| compound | space group | functional | result |
|---|---|---|---|
| AcPdScSe₃ | P2₁/m | DFT-r2SCAN | formation energy per atom -1.77 eV/atom |
| NiPuBr6 | C2/m | r2SCAN+U+rVV10 | total magnetic moment per atom 0.00 μ_B/atom |
| Zn₂AlCr₃Se₈ | R-3m | DFT-r2SCAN | K_0 77 GPa |
| Pb₈Zn(BO₃)₆ | R-3 | DFT-r2SCAN | average Pb Bader charge 1.40 e; average Zn Bader charge 1.44 e; average B Bader charge 2.40 e; average O Bader charge -1.50 e |
| MgCuH₃ | Ama2 | r2SCAN shifted to the HSE06 gap | n_a(589 nm) 2.48; refractive index along the b axis at 589 nm 2.41; index of refraction along c at a wavelength of 589 nm 2.26 |
| Zr₄AgSi₄ | C2/m | DFT-r2SCAN | (ρλ)_max (worst transport axis) 25.3 ×10⁻¹⁶ Ω m² |
| Mg₂Cu₃Al₂ | R-3m | DFT-r2SCAN | K_0 85 GPa |
| Yb₂Cd(BO₃)₂ | C2/m | DFT-r2SCAN | electron occupation of the 5d subshell per ytterbium atom 0.9; occupied Yb 5d band center relative to the Fermi level -7.45 eV; electron occupation of the 4f subshell per ytterbium atom 13.7; occupied Yb 4f band center relative to the Fermi level -0.13 eV; electron occupation of the 4d subshell per cadmium atom 9.9; occupied Cd 4d band center relative to the Fermi level -10.70 eV |
| lithium trifluoroberyllate | C2/c | DFT-r2SCAN | principal component of the electric field gradient at the beryllium site -0.29 ×10²¹ V/m²; EFG asymmetry parameter η at the Be site 0.38; magnitude of e²qQ/h at the Be site 0.371 MHz; highest ν_NQR(Be) 0.190 MHz |
| Rb₂Mg₃CdF₁₂ | R-3m | DFT-r2SCAN | spacing between the uppermost valence band and the next one of like spin 0.00 eV; ΔE to VB top of opposite spin 0.21 eV |
| V₅Mo₂ | C2/m | DFT-r2SCAN | stiffness coefficient c11 278 GPa; stiffness coefficient c12 207 GPa; stiffness coefficient c13 157 GPa; stiffness coefficient c22 274 GPa; stiffness coefficient c23 170 GPa; stiffness coefficient c33 311 GPa |
| HfCo3B2 | P6/mmm | DFT-r2SCAN | electron occupation of the 5d subshell per hafnium atom 3.0; occupied Hf 5d band center relative to the Fermi level -3.28 eV; electron occupation of the 3d subshell per cobalt atom 7.8; occupied Co 3d band center relative to the Fermi level -2.37 eV; electron occupation of the 2p subshell per boron atom 2.6; occupied B 2p band center relative to the Fermi level -4.46 eV |
| Zn₃Mn₂Ta₄O₁₆ | P1 | r2SCAN+U | electron occupation of the 3d subshell per zinc atom 9.9; mean energy of the filled zinc 3d states measured from the valence band edge -4.68 eV; electron occupation of the 3d subshell per manganese atom 4.9; mean energy of the filled manganese 3d states measured from the valence band edge -3.41 eV; electron occupation of the 5d subshell per tantalum atom 2.3; mean energy of the filled tantalum 5d states measured from the valence band edge -4.18 eV |
| Nb2Fe21B6 | Fm-3m | DFT-r2SCAN | magnetic moment at the Nb site -0.77 Bohr magnetons; magnetic moment at the B site -0.21 Bohr magnetons |
| Ba₂CaPt₄Ga₃ | P-4m2 | DFT-r2SCAN | unscreened Drude plasma energy 3.86 eV; minimum unscreened plasma energy over polarizations 3.15 eV; lowest plasmon energy 11.97 eV; localised surface plasmon Q factor (−ε_1/ε_2) for 633 nm light 0.30; total solar absorptance of an opaque surface 44 %; visible light transmission (VLT) through a 10 nm film 41 % |
| Ba2GdCu3O7 | Pmmm | DFT-r2SCAN | principal component of the electric field gradient at the barium site -10.3 ×10²¹ V/m²; EFG asymmetry parameter η at the Ba site 0.94; magnitude of e²qQ/h at the Ba site 58.7 MHz; highest ν_NQR(Ba) 33.4 MHz; principal component of the electric field gradient at the gadolinium site -6.48 ×10²¹ V/m²; EFG asymmetry parameter η at the Gd site 0.51 |